Calculated properties

formula  case  theory  remark  result
first transition state in the aqueous cleavage of the Si-O bond of Si(OH)3-OAs(OH)2 (a cluster model of arsenic-doped oxide) by two HF  3 further explicit waters, etchant at 1 mol/L, its parts already together, associative path; at this point: Si-F forms  B3LYP-D4/C-PCM  -  Si-O distance (bond to the leaving group) 1.661 Å; magnitude of the imaginary frequency 139 cm-1; Si-F distance (forming bond) 2.189 Å; angle between the forming bond and the bond to the leaving group 178 degrees
a-InGaO (In:Ga = 3:1)  O atom (neighbours Ga at 1.87 Å (which has 5 O), Ga at 1.92 Å (4 O), In at 2.33 Å (6 O), In at 2.45 Å (6 O); 1.84 Å from the defect) at an O vacancy (charge +2; the missing O was bonded to 3 In and 1 Ga; nearest metals In at 2.1 Å, Ga at 2.4 Å, In at 2.5 Å, In at 2.7 Å and Ga at 3.3 Å)  r2SCAN with half a core hole  such values missed their lab check; a learned potential made the glass  shift of the onset of the O K-edge absorption (relative to the same atom without the defect) -0.19 eV; shift of the centroid of the O K-edge absorption (relative to the same atom without the defect) -0.27 eV
otherwise unpassivated AlSb(110) surface  reaction H2(g) + CH3* → H* + CH4(g) (exchange with a surface group; the molecule's H atom bonds to the surface group's C atom, and the rest of the molecule stays on the surface) at a surface Al atom, Sb-H at a neighbouring site, 1.61 nm² periodic surface cell  transition-state theory on rev-vdW-DF2//r2SCAN+rVV10  not checked against measurements  log10 of the rate of crossing the barrier in s⁻¹ (from the gas at 1 Torr, per free site, 400 °C) -5.8; log10 of the rate of crossing the barrier in s⁻¹ (from the gas at 1 Torr, per free site, 550 °C) -4.2; log10 of the rate of crossing the barrier in s⁻¹ (from the gas at 1 Torr, per free site, 700 °C) -3.0
amorphous In-Ga-Zn oxide (In:Ga:Zn = 1:1:2)  In atom (bonded to 5 O at 2.08 to 2.23 Å), defect-free, quenched sample 8  HSE06 on r2SCAN geometries  such values missed their lab check, which had only other elements; a learned potential made the glass  quadrupole coupling C_Q of ¹¹⁵In -245 MHz